Relaxed structures from a DFT study of Ti on Al's site next to Zr on Al's site in AlN (P63mc)

They can include metastable forms and reference structures, such as a clean host or a free molecule. Learned potentials proposed many of the starting structures, and made any amorphous part.

A periodic cell (Al148N150TiZr, charge +1, net moment 1 μB), relaxed in DD-r2SCAN (23.6% exact exchange):
300
Lattice="15.468 0 0 -7.734 13.3956 0 0 0 14.8518" pbc="T T T"
Al 1.551 4.469 -0.001
Al 4.633 4.469 -0.001
Al -0.005 7.136 0
Al 3.092 7.141 0
Al 6.19 7.136 0
Al 1.514 9.778 0.004
Al 4.671 9.778 0.004
Al -6.172 12.505 0.001
Al -3.111 12.505 0.001
Al -0.059 12.504 0.004
Al 6.243 12.504 0.004
N 9.121 1.868 1.837
N 12.531 1.868 1.837
N 0.039 1.793 1.887
N 3.092 1.79 1.889
N 6.145 1.793 1.887
N -1.522 4.493 1.888
N 1.552 4.469 1.889
N 4.633 4.469 1.889
N 7.707 4.493 1.888
N 10.826 4.454 1.889
N -3.095 7.143 1.891
N -0.001 7.139 1.891
N 3.092 7.138 1.89
N 6.185 7.139 1.891
N 9.279 7.143 1.891
N -4.642 9.823 1.891
N -1.551 9.821 1.893
N 1.526 9.777 1.89
N 4.659 9.777 1.89
N 7.735 9.821 1.893
N 3.092 12.305 1.888
N -6.184 12.503 1.895
N -3.099 12.503 1.895
N -0.004 12.503 1.899
N 6.188 12.503 1.899
Zr 10.826 0.878 2.332
Al 1.565 0.892 2.48
Al 4.619 0.892 2.48
Al 7.652 0.893 2.484
Al 14 0.893 2.484
Al 0.013 3.58 2.475
Al 3.092 3.574 2.476
Al 6.171 3.58 2.475
Al 9.239 3.633 2.48
Al 12.413 3.633 2.48
Al 1.546 6.25 2.476
Al 4.638 6.25 2.476
Al -1.542 6.265 2.481
Al 7.727 6.265 2.481
Al 10.826 6.256 2.474
Al -3.1 8.929 2.476
Al -0.018 8.909 2.484
Al 3.092 8.914 2.479
Al 6.202 8.909 2.485
Al 9.284 8.929 2.476
Al 1.502 11.531 2.491
Al 4.682 11.531 2.491
Al -4.642 11.605 2.479
Al -1.562 11.602 2.482
Al 7.747 11.602 2.482
N 1.548 0.891 4.37
N 4.636 0.891 4.37
N 7.729 0.892 4.37
N 10.826 0.888 4.415
N 13.923 0.892 4.37
N -0.001 3.571 4.367
N 3.092 3.571 4.366
N 6.185 3.571 4.367
N 9.277 3.57 4.365
N 12.376 3.57 4.365
N 10.826 6.247 4.364
N -1.549 6.251 4.37
N 1.545 6.251 4.367
N 4.639 6.251 4.367
N 7.733 6.251 4.37
N -3.096 8.928 4.366
N -0.005 8.926 4.374
N 3.092 8.931 4.372
N 6.19 8.926 4.374
N 9.281 8.928 4.366
N -4.642 11.607 4.368
N -1.549 11.608 4.371
N 1.539 11.6 4.376
N 4.646 11.6 4.376
N 7.734 11.608 4.371
Al 0.009 1.789 4.959
Al 3.092 1.788 4.956
Al 6.176 1.789 4.959
Al 9.256 1.797 4.983
Al 12.396 1.797 4.983
Al -1.541 4.469 4.958
Al 1.548 4.466 4.952
Al 4.637 4.466 4.952
Al 7.726 4.469 4.958
Al 10.826 4.467 4.956
Al -3.096 7.144 4.953
Al -0.001 7.141 4.957
Al 3.092 7.141 4.953
Al 6.185 7.141 4.957
Al 9.28 7.144 4.953
Al -4.642 9.821 4.953
Al -1.552 9.82 4.956
Al 1.541 9.811 4.966
Al 4.643 9.811 4.966
Al 7.737 9.82 4.956
Al -6.185 12.501 4.955
Al -3.098 12.501 4.955
Al -0.007 12.498 4.964
Al 3.092 12.468 4.979
Al 6.191 12.498 4.964
N -0.002 1.785 6.845
N 3.092 1.787 6.843
N 6.186 1.785 6.845
N -1.549 4.463 6.845
N 1.546 4.465 6.841
N 4.639 4.465 6.841
N 7.733 4.463 6.845
N 10.826 4.462 6.845
N -3.096 7.143 6.841
N -0.001 7.143 6.844
N 3.092 7.144 6.842
N 6.186 7.143 6.844
N 9.28 7.143 6.841
N -4.642 9.822 6.842
N -1.55 9.822 6.843
N 7.734 9.822 6.843
N -6.188 12.502 6.843
N -3.095 12.502 6.843
N 9.279 1.785 6.86
N 12.374 1.785 6.86
N 1.545 9.824 6.855
N 4.64 9.824 6.855
N 0.001 12.502 6.854
N 3.092 12.497 6.86
N 6.183 12.502 6.854
Al 1.548 0.892 7.428
Al 4.637 0.892 7.428
Al 7.727 0.893 7.439
Al 10.826 0.888 7.446
Al 13.925 0.893 7.439
Al 0.001 3.573 7.428
Al 3.092 3.573 7.427
Al 6.183 3.573 7.428
Al 9.278 3.576 7.438
Al 12.374 3.576 7.438
Al -1.549 6.252 7.426
Al 1.546 6.25 7.427
Al 4.638 6.25 7.427
Al 7.733 6.252 7.426
Al 10.826 6.253 7.427
Al -3.097 8.929 7.427
Al -0.006 8.928 7.429
Al 3.092 8.925 7.431
Al 6.19 8.928 7.429
Al 9.281 8.929 7.427
Al -4.642 11.608 7.427
Al -1.553 11.607 7.428
Al 1.545 11.607 7.449
Al 4.639 11.607 7.449
Al 7.737 11.607 7.428
N 1.546 0.893 9.316
N 4.638 0.893 9.316
N 7.731 0.896 9.326
N 10.826 0.888 9.346
N 13.921 0.896 9.326
N 0.001 3.574 9.316
N 3.092 3.573 9.316
N 6.184 3.574 9.316
N 9.279 3.572 9.326
N 12.373 3.572 9.326
N -1.549 6.252 9.314
N 1.546 6.252 9.316
N 4.638 6.252 9.316
N 7.734 6.252 9.314
N 10.826 6.252 9.315
N -3.096 8.93 9.317
N -0.005 8.93 9.317
N 3.092 8.927 9.318
N 6.189 8.93 9.317
N 9.28 8.93 9.317
N -4.642 11.608 9.315
N -1.552 11.608 9.315
N 1.551 11.614 9.347
N 4.633 11.614 9.347
N 7.736 11.608 9.315
Al 0.006 1.79 9.9
Al 3.092 1.788 9.899
Al 6.179 1.79 9.9
Al 9.275 1.79 9.912
Al 12.377 1.79 9.912
Al -1.543 4.469 9.898
Al 1.547 4.467 9.9
Al 4.637 4.467 9.9
Al 7.727 4.469 9.898
Al 10.826 4.471 9.901
Al -3.095 7.145 9.9
Al -0.002 7.143 9.898
Al 3.092 7.141 9.902
Al 6.186 7.143 9.898
Al 9.28 7.145 9.9
Al -4.642 9.823 9.901
Al -1.551 9.822 9.901
Al 1.544 9.812 9.898
Al 4.641 9.812 9.898
Al 7.736 9.822 9.901
Al -6.185 12.503 9.899
Al -3.098 12.503 9.899
Al -0.014 12.504 9.898
Al 3.092 12.505 9.946
Al 6.198 12.504 9.898
N 0.007 1.792 11.789
N 3.092 1.79 11.788
N 6.177 1.792 11.789
N 9.272 1.794 11.809
N 12.38 1.794 11.809
N -1.539 4.472 11.785
N 1.548 4.468 11.791
N 4.637 4.468 11.791
N 7.724 4.472 11.785
N 10.826 4.472 11.789
N -3.095 7.146 11.79
N -0.001 7.142 11.786
N 3.092 7.144 11.793
N 6.185 7.142 11.786
N 9.279 7.146 11.79
N -4.642 9.824 11.791
N -1.551 9.824 11.792
N 1.542 9.809 11.785
N 4.643 9.809 11.785
N 7.735 9.824 11.792
N -6.183 12.505 11.788
N -3.1 12.505 11.788
N -0.021 12.506 11.782
N 6.206 12.506 11.782
N 3.092 12.507 11.9
Al 1.494 11.583 12.348
Al 4.69 11.583 12.348
Al 1.552 0.894 12.372
Al 4.633 0.894 12.372
Al 7.714 0.892 12.363
Al 10.826 0.941 12.404
Al 13.939 0.892 12.363
Al 0.004 3.577 12.372
Al 3.092 3.574 12.373
Al 6.18 3.577 12.372
Al 9.271 3.597 12.362
Al 12.381 3.597 12.362
Al -1.547 6.256 12.371
Al 1.545 6.252 12.374
Al 4.639 6.252 12.374
Al 7.731 6.256 12.371
Al 10.826 6.259 12.375
Al -3.098 8.93 12.375
Al -0.01 8.921 12.372
Al 3.092 8.927 12.373
Al 6.195 8.921 12.372
Al 9.282 8.93 12.375
Al -4.642 11.609 12.374
Al -1.565 11.607 12.376
Al 7.749 11.607 12.376
N 9.262 3.62 14.249
N 12.39 3.62 14.249
N 1.412 11.547 14.235
N 4.772 11.547 14.235
N 1.554 0.892 14.263
N 4.63 0.892 14.263
N 7.707 0.89 14.254
N 13.945 0.89 14.254
N 10.826 1.029 14.33
N 0.003 3.577 14.266
N 3.092 3.574 14.265
N 6.181 3.577 14.266
N -1.548 6.26 14.261
N 1.546 6.254 14.266
N 4.639 6.254 14.266
N 7.732 6.26 14.261
N 10.826 6.259 14.267
N -3.1 8.929 14.266
N -0.022 8.91 14.262
N 3.092 8.939 14.27
N 6.206 8.91 14.262
N 9.284 8.929 14.266
N -4.642 11.607 14.266
N -1.581 11.606 14.268
N 7.765 11.606 14.268
Ti 3.092 12.409 14.668
Al 0.023 1.794 14.846
Al 3.092 1.791 14.849
Al 6.162 1.794 14.846
Al 9.208 1.853 14.793
Al 12.444 1.853 14.793
Al -1.53 4.489 14.847
Al 7.715 4.489 14.847
Al 10.826 4.478 14.84
Al -3.094 7.147 14.849
Al 9.279 7.147 14.849
Al -1.558 9.819 14.85
Al 7.742 9.819 14.85
Al -4.642 9.823 14.85

A periodic cell (Al148N150TiZr, net moment 2 μB), relaxed in DD-r2SCAN (23.6% exact exchange):
300
Lattice="15.468 0 0 -7.734 13.3956 0 0 0 14.8518" pbc="T T T"
Al 1.552 4.468 -0.001
Al 4.634 4.468 -0.001
Al -0.001 7.14 0.001
Al 3.093 7.145 0.002
Al 6.187 7.14 0.001
Al 1.52 9.795 0.012
Al 4.666 9.795 0.012
Al -6.175 12.505 0.002
Al -3.107 12.505 0.002
Al -0.034 12.495 0.011
Al 6.219 12.495 0.011
N 9.089 1.885 1.83
N 12.565 1.885 1.83
N 0.047 1.79 1.886
N 3.093 1.788 1.889
N 6.139 1.79 1.886
N -1.52 4.497 1.888
N 1.553 4.466 1.89
N 4.633 4.466 1.89
N 7.705 4.497 1.888
N 10.827 4.454 1.884
N -3.094 7.142 1.891
N -0.002 7.133 1.893
N 3.093 7.133 1.894
N 6.188 7.133 1.893
N 9.28 7.142 1.891
N -4.641 9.822 1.891
N -1.552 9.818 1.895
N 1.517 9.758 1.899
N 4.669 9.758 1.899
N 7.738 9.818 1.895
N -6.181 12.501 1.896
N -3.101 12.501 1.896
N -0.009 12.499 1.907
N 6.195 12.499 1.907
N 3.093 12.231 1.991
Zr 10.827 0.835 2.17
Al 1.567 0.89 2.481
Al 4.619 0.89 2.481
Al 7.655 0.891 2.483
Al 13.999 0.891 2.483
Al 0.012 3.576 2.472
Al 3.093 3.572 2.475
Al 6.174 3.576 2.472
Al 9.24 3.624 2.477
Al 12.413 3.624 2.477
Al 1.547 6.249 2.476
Al 4.639 6.249 2.476
Al -1.542 6.262 2.482
Al 7.728 6.262 2.482
Al 10.827 6.252 2.471
Al -3.099 8.928 2.475
Al -0.019 8.903 2.487
Al 3.093 8.917 2.48
Al 6.205 8.903 2.487
Al 9.285 8.928 2.475
Al 1.5 11.518 2.504
Al 4.686 11.518 2.504
Al -4.641 11.603 2.48
Al -1.561 11.601 2.483
Al 7.746 11.601 2.483
N 1.55 0.89 4.371
N 4.636 0.89 4.371
N 7.724 0.888 4.369
N 10.827 0.881 4.355
N 13.93 0.888 4.369
N 0.001 3.569 4.365
N 3.093 3.569 4.367
N 6.185 3.569 4.365
N 9.277 3.572 4.363
N 12.377 3.572 4.363
N -1.55 6.248 4.372
N 1.545 6.248 4.369
N 4.641 6.248 4.369
N 7.735 6.248 4.372
N 10.827 6.246 4.362
N -3.097 8.926 4.367
N -0.009 8.918 4.378
N 3.093 8.925 4.376
N 6.195 8.918 4.378
N 9.283 8.926 4.367
N -4.641 11.605 4.37
N -1.555 11.604 4.373
N 1.521 11.583 4.394
N 4.665 11.583 4.394
N 7.741 11.604 4.373
Al 9.279 1.779 4.945
Al 12.375 1.779 4.945
Al 10.827 4.462 4.949
Al 3.093 12.478 4.926
Al 0.006 1.786 4.956
Al 3.093 1.786 4.956
Al 6.18 1.786 4.956
Al -1.543 4.463 4.954
Al 1.548 4.463 4.951
Al 4.638 4.463 4.951
Al 7.729 4.463 4.954
Al -3.096 7.142 4.951
Al -0.002 7.137 4.958
Al 3.093 7.139 4.952
Al 6.188 7.137 4.958
Al 9.282 7.142 4.951
Al -4.641 9.82 4.953
Al -1.552 9.817 4.956
Al 1.54 9.806 4.969
Al 4.646 9.806 4.969
Al 7.738 9.817 4.956
Al -6.184 12.499 4.955
Al -3.098 12.499 4.955
Al -0.008 12.494 4.963
Al 6.194 12.494 4.963
N 0.001 1.785 6.844
N 3.093 1.786 6.844
N 6.185 1.785 6.844
N 9.282 1.782 6.839
N 12.372 1.782 6.839
N -1.547 4.462 6.842
N 1.547 4.463 6.84
N 4.639 4.464 6.84
N 7.733 4.462 6.842
N 10.827 4.463 6.839
N -3.096 7.143 6.841
N -0.001 7.14 6.846
N 3.093 7.14 6.842
N 6.187 7.14 6.846
N 9.281 7.143 6.841
N -4.641 9.821 6.843
N -1.55 9.821 6.844
N 7.736 9.821 6.844
N -6.186 12.501 6.844
N -3.096 12.501 6.844
N 3.093 12.497 6.834
N 1.545 9.817 6.858
N 4.641 9.817 6.858
N -0.002 12.501 6.854
N 6.188 12.501 6.854
Al 1.547 0.891 7.427
Al 4.638 0.891 7.427
Al 7.732 0.893 7.427
Al 10.827 0.882 7.426
Al 13.921 0.893 7.427
Al 0.002 3.572 7.425
Al 3.093 3.572 7.426
Al 6.184 3.572 7.425
Al 9.28 3.569 7.423
Al 12.373 3.569 7.423
Al 1.547 6.249 7.427
Al 4.639 6.249 7.427
Al -1.549 6.25 7.425
Al 7.735 6.25 7.425
Al 10.827 6.25 7.424
Al -3.096 8.929 7.428
Al -0.004 8.927 7.43
Al 3.093 8.923 7.432
Al 6.19 8.927 7.43
Al 9.281 8.929 7.428
Al -4.641 11.607 7.428
Al -1.55 11.606 7.428
Al 1.551 11.609 7.433
Al 4.634 11.609 7.433
Al 7.736 11.606 7.428
N 1.547 0.893 9.315
N 4.638 0.893 9.315
N 7.732 0.898 9.316
N 10.827 0.89 9.332
N 13.922 0.898 9.316
N 0.002 3.574 9.312
N 3.093 3.573 9.315
N 6.183 3.574 9.312
N 9.279 3.574 9.314
N 12.374 3.574 9.314
N -1.548 6.254 9.313
N 1.547 6.251 9.316
N 4.639 6.251 9.316
N 7.734 6.254 9.313
N 10.827 6.254 9.312
N -3.095 8.931 9.317
N -0.004 8.931 9.317
N 3.093 8.926 9.317
N 6.19 8.931 9.317
N 9.281 8.931 9.317
N -4.641 11.608 9.316
N -1.551 11.608 9.314
N 1.555 11.616 9.335
N 4.631 11.616 9.335
N 7.736 11.608 9.314
Al 0.004 1.789 9.896
Al 3.093 1.787 9.898
Al 6.182 1.789 9.896
Al 9.277 1.791 9.901
Al 12.377 1.791 9.901
Al -1.543 4.47 9.892
Al 1.548 4.467 9.901
Al 4.638 4.467 9.901
Al 7.729 4.47 9.892
Al 10.827 4.47 9.892
Al -3.094 7.146 9.899
Al 0 7.145 9.898
Al 3.093 7.144 9.904
Al 6.186 7.145 9.898
Al 9.28 7.146 9.899
Al -4.641 9.824 9.902
Al -1.548 9.824 9.903
Al 1.547 9.819 9.898
Al 4.639 9.819 9.898
Al 7.734 9.824 9.903
Al -6.186 12.502 9.9
Al -3.096 12.502 9.9
Al -0.007 12.504 9.893
Al 3.093 12.509 9.948
Al 6.192 12.504 9.893
N 0.008 1.793 11.784
N 3.093 1.79 11.787
N 6.178 1.793 11.784
N 9.268 1.803 11.795
N 12.386 1.803 11.795
N -1.536 4.477 11.778
N 1.549 4.469 11.79
N 4.637 4.469 11.79
N 7.722 4.477 11.778
N 10.827 4.476 11.78
N -3.093 7.148 11.789
N 0.002 7.145 11.786
N 3.093 7.145 11.794
N 6.184 7.145 11.786
N 9.279 7.148 11.789
N -4.641 9.825 11.792
N -1.548 9.826 11.793
N 1.545 9.813 11.78
N 4.64 9.813 11.78
N 7.734 9.826 11.793
N -6.184 12.505 11.788
N -3.098 12.505 11.788
N -0.017 12.507 11.775
N 6.203 12.507 11.775
N 3.093 12.524 11.897
Al 1.551 0.894 12.371
Al 4.635 0.894 12.371
Al 7.717 0.891 12.359
Al 13.936 0.891 12.359
Al 10.827 0.961 12.398
Al 0.004 3.577 12.371
Al 3.093 3.574 12.374
Al 6.182 3.577 12.371
Al 9.27 3.602 12.357
Al 12.384 3.602 12.357
Al -1.543 6.26 12.37
Al 1.547 6.254 12.376
Al 4.639 6.254 12.376
Al 7.729 6.26 12.37
Al 10.827 6.261 12.374
Al -3.094 8.934 12.378
Al -0.003 8.927 12.377
Al 3.093 8.933 12.38
Al 6.188 8.927 12.377
Al 9.28 8.934 12.378
Al -4.641 11.611 12.376
Al -1.556 11.612 12.38
Al 1.502 11.588 12.376
Al 4.684 11.588 12.376
Al 7.742 11.612 12.38
N 7.705 0.89 14.246
N 13.949 0.89 14.246
N 9.253 3.641 14.24
N 12.401 3.641 14.24
N 1.401 11.529 14.237
N 4.785 11.529 14.237
N 1.557 0.893 14.261
N 4.629 0.893 14.261
N 10.827 1.124 14.31
N 0.005 3.577 14.265
N 3.093 3.573 14.265
N 6.181 3.577 14.265
N -1.544 6.266 14.259
N 1.547 6.251 14.268
N 4.639 6.251 14.268
N 7.73 6.266 14.259
N 10.827 6.264 14.265
N -3.098 8.932 14.267
N -0.019 8.907 14.263
N 3.093 8.933 14.273
N 6.204 8.907 14.263
N 9.283 8.932 14.267
N -4.641 11.609 14.267
N -1.58 11.61 14.271
N 7.765 11.61 14.271
Ti 3.093 12.532 14.698
Al 0.022 1.79 14.846
Al 3.093 1.789 14.85
Al 6.164 1.79 14.846
Al 9.188 1.876 14.794
Al 12.466 1.876 14.794
Al -1.525 4.497 14.849
Al 7.711 4.497 14.849
Al 10.827 4.479 14.835
Al -3.092 7.15 14.848
Al 9.278 7.15 14.848
Al -1.55 9.823 14.85
Al 7.735 9.823 14.85
Al -4.641 9.825 14.85

A periodic cell (Al148N150TiZr, charge -1, net moment 1 μB), relaxed in DD-r2SCAN (23.6% exact exchange):
300
Lattice="15.468 0 0 -7.734 13.3956 0 0 0 14.8518" pbc="T T T"
Al 0.013 1.793 0.009
Al 3.093 1.792 0.005
Al 6.173 1.793 0.009
Al 9.228 1.891 0.044
Al 12.426 1.891 0.044
Al -1.522 4.498 0.013
Al 1.552 4.469 0.002
Al 4.634 4.469 0.002
Al 7.708 4.498 0.013
Al 10.827 4.469 0.001
Al -3.094 7.145 0.001
Al -0.003 7.135 0.007
Al 6.189 7.135 0.007
Al 9.28 7.145 0.001
Al -4.641 9.824 -0.001
Al 1.509 9.783 0
Al 4.677 9.783 0
Al -6.168 12.506 0.007
Al -3.114 12.506 0.007
Al -0.067 12.496 0.005
Al 6.253 12.496 0.005
N 0.012 1.795 1.901
N 3.093 1.792 1.896
N 6.174 1.795 1.901
N 9.246 1.821 1.93
N 12.408 1.821 1.93
N -1.535 4.481 1.906
N 1.55 4.471 1.894
N 4.635 4.471 1.894
N 7.721 4.481 1.906
N 10.827 4.472 1.901
N -3.093 7.148 1.894
N 0.002 7.147 1.898
N 3.093 7.149 1.887
N 6.184 7.147 1.898
N 9.278 7.148 1.894
N -4.641 9.826 1.892
N -1.55 9.826 1.89
N 1.542 9.822 1.889
N 4.644 9.822 1.889
N 7.736 9.826 1.89
N -6.182 12.507 1.898
N -3.1 12.507 1.898
N -0.016 12.509 1.895
N 3.093 12.527 1.895
N 6.202 12.509 1.895
Al 10.827 0.907 2.427
Al 1.564 11.63 2.444
Al 4.622 11.63 2.444
Al 1.55 0.897 2.481
Al 4.636 0.897 2.481
Al 7.725 0.899 2.484
Al 13.929 0.899 2.484
Al 0.004 3.579 2.482
Al 3.093 3.577 2.479
Al 6.181 3.579 2.482
Al 9.273 3.593 2.496
Al 12.381 3.593 2.496
Al -1.544 6.261 2.484
Al 1.549 6.256 2.476
Al 4.637 6.256 2.476
Al 7.73 6.261 2.484
Al 10.827 6.256 2.476
Al -3.094 8.933 2.474
Al -0.001 8.937 2.475
Al 3.093 8.939 2.468
Al 6.187 8.937 2.475
Al 9.28 8.933 2.474
Al -4.641 11.61 2.481
Al -1.551 11.611 2.478
Al 7.737 11.611 2.478
N 1.549 0.895 4.37
N 4.637 0.895 4.37
N 7.728 0.896 4.377
N 10.827 0.909 4.353
N 13.926 0.896 4.377
N 0.003 3.576 4.372
N 3.093 3.574 4.37
N 6.183 3.576 4.372
N 9.278 3.585 4.384
N 12.376 3.585 4.384
N -1.547 6.257 4.373
N 1.548 6.253 4.366
N 4.638 6.253 4.366
N 7.733 6.257 4.373
N 10.827 6.257 4.368
N -3.096 8.931 4.365
N -0.003 8.932 4.365
N 3.093 8.932 4.361
N 6.189 8.932 4.365
N 9.282 8.931 4.365
N -4.641 11.609 4.369
N -1.552 11.609 4.367
N 1.543 11.612 4.355
N 4.643 11.612 4.355
N 7.738 11.609 4.367
Al 9.286 1.788 4.946
Al 12.367 1.788 4.946
Al 0.001 7.147 4.949
Al 3.093 7.148 4.947
Al 6.185 7.147 4.949
Al -1.549 9.824 4.947
Al 1.546 9.831 4.937
Al 4.639 9.831 4.937
Al 7.735 9.824 4.947
Al 0.001 12.501 4.942
Al 3.093 12.516 4.922
Al 6.185 12.501 4.942
Al 0.002 1.789 4.952
Al 3.093 1.788 4.954
Al 6.184 1.789 4.952
Al -1.544 4.47 4.957
Al 1.547 4.468 4.954
Al 4.638 4.468 4.954
Al 7.729 4.47 4.957
Al 10.827 4.473 4.958
Al -3.095 7.147 4.952
Al 9.281 7.147 4.952
Al -4.641 9.823 4.95
Al -6.187 12.504 4.95
Al -3.095 12.504 4.95
N 0.004 1.788 6.839
N 3.093 1.787 6.843
N 6.182 1.788 6.839
N 9.286 1.782 6.848
N 12.368 1.782 6.848
N -1.544 4.464 6.844
N 1.547 4.465 6.844
N 4.639 4.465 6.844
N 7.73 4.464 6.844
N 10.827 4.468 6.844
N -3.096 7.143 6.842
N 0 7.141 6.837
N 3.093 7.141 6.836
N 6.186 7.141 6.837
N 9.281 7.143 6.842
N -4.641 9.821 6.84
N -1.552 9.82 6.834
N 1.545 9.821 6.83
N 4.641 9.821 6.83
N 7.737 9.82 6.834
N -6.185 12.503 6.838
N -3.097 12.503 6.838
N -0.004 12.499 6.833
N 3.093 12.505 6.833
N 6.19 12.499 6.833
Al 1.546 0.893 7.427
Al 4.64 0.893 7.427
Al 7.73 0.892 7.414
Al 13.924 0.892 7.414
Al 0.001 3.57 7.43
Al 3.093 3.572 7.429
Al 6.185 3.57 7.43
Al 9.281 3.572 7.424
Al 12.373 3.572 7.424
Al -1.548 6.25 7.425
Al 7.733 6.25 7.425
Al 10.827 6.249 7.431
Al 1.547 6.251 7.425
Al 4.639 6.251 7.425
Al -3.095 8.928 7.426
Al -0.003 8.928 7.414
Al 3.093 8.929 7.412
Al 6.189 8.928 7.414
Al 9.281 8.928 7.426
Al -4.641 11.608 7.423
Al -1.551 11.606 7.416
Al 1.546 11.608 7.413
Al 4.64 11.608 7.413
Al 7.736 11.606 7.416
Al 10.827 0.884 7.451
N 1.549 0.89 9.315
N 4.637 0.89 9.315
N 7.72 0.889 9.295
N 13.934 0.889 9.295
N 0.001 3.568 9.319
N 3.093 3.57 9.319
N 6.185 3.568 9.319
N 9.28 3.575 9.308
N 12.374 3.575 9.308
N -1.55 6.248 9.312
N 1.546 6.247 9.314
N 4.64 6.247 9.314
N 7.736 6.248 9.312
N 10.827 6.246 9.321
N -3.097 8.924 9.315
N -0.012 8.919 9.299
N 3.093 8.921 9.298
N 6.198 8.919 9.299
N 9.283 8.924 9.315
N -4.641 11.604 9.311
N -1.559 11.6 9.302
N 1.533 11.595 9.301
N 4.653 11.595 9.301
N 7.745 11.6 9.302
N 10.827 0.871 9.377
Al 0.002 1.78 9.91
Al 3.093 1.783 9.903
Al 6.184 1.78 9.91
Al 9.253 1.791 9.904
Al 12.401 1.791 9.904
Al -1.547 4.463 9.903
Al 1.546 4.462 9.905
Al 4.64 4.462 9.905
Al 7.733 4.463 9.903
Al 10.827 4.456 9.907
Al -3.095 7.139 9.903
Al -0.004 7.138 9.897
Al 3.093 7.141 9.9
Al 6.19 7.138 9.897
Al 9.281 7.139 9.903
Al -4.641 9.82 9.9
Al -1.55 9.818 9.896
Al 1.538 9.803 9.881
Al 4.648 9.803 9.881
Al 7.736 9.818 9.896
Al 3.093 12.444 9.925
Al -6.185 12.499 9.897
Al -3.097 12.499 9.897
Al -0.015 12.502 9.877
Al 6.201 12.502 9.877
N 0.025 1.781 11.8
N 3.093 1.786 11.793
N 6.161 1.781 11.8
N 9.149 1.844 11.764
N 12.505 1.844 11.764
N -1.531 4.482 11.788
N 1.549 4.463 11.794
N 4.637 4.463 11.794
N 7.717 4.482 11.788
N 10.827 4.457 11.8
N -3.096 7.14 11.794
N -0.005 7.13 11.783
N 3.093 7.136 11.789
N 6.191 7.13 11.783
N 9.282 7.14 11.794
N -4.641 9.82 11.79
N -1.555 9.815 11.789
N 1.517 9.761 11.755
N 4.669 9.761 11.755
N 7.741 9.815 11.789
N 3.093 12.275 11.797
N -6.175 12.5 11.786
N -3.107 12.5 11.786
N -0.046 12.501 11.753
N 6.232 12.501 11.753
Al 1.46 11.545 12.324
Al 4.726 11.545 12.324
Al 1.556 0.889 12.379
Al 4.63 0.889 12.379
Al 7.715 0.879 12.396
Ti 10.827 0.885 12.36
Al 13.939 0.879 12.396
Al 0.001 3.568 12.377
Al 3.093 3.57 12.376
Al 6.185 3.568 12.377
Al 9.256 3.588 12.39
Al 12.398 3.588 12.39
Al 1.545 6.249 12.373
Al 4.641 6.249 12.373
Al 10.827 6.244 12.382
Al -1.545 6.252 12.379
Al 7.731 6.252 12.379
Al -3.099 8.924 12.378
Al -0.015 8.906 12.376
Al 3.093 8.934 12.359
Al 6.201 8.906 12.376
Al 9.284 8.924 12.378
Al -4.641 11.605 12.377
Al -1.568 11.604 12.373
Al 7.754 11.604 12.373
N 1.312 11.48 14.192
N 4.873 11.48 14.192
N 1.555 0.895 14.274
N 4.631 0.895 14.274
N 7.72 0.9 14.293
N 13.934 0.9 14.293
N 0.009 3.579 14.274
N 3.093 3.574 14.269
N 6.177 3.579 14.274
N 9.236 3.654 14.275
N 12.418 3.654 14.275
N -1.542 6.266 14.27
N 1.548 6.252 14.268
N 4.638 6.252 14.268
N 7.728 6.266 14.27
N 10.827 6.261 14.272
N -3.101 8.928 14.268
N -0.03 8.891 14.266
N 3.093 8.937 14.259
N 6.216 8.891 14.266
N 9.287 8.928 14.268
N -4.641 11.607 14.267
N -1.604 11.607 14.264
N 7.79 11.607 14.264
N 10.827 1.273 14.368
Zr 3.093 12.587 14.392
Al 3.093 7.149 14.845
Al -1.555 9.821 14.846
Al 7.741 9.821 14.846
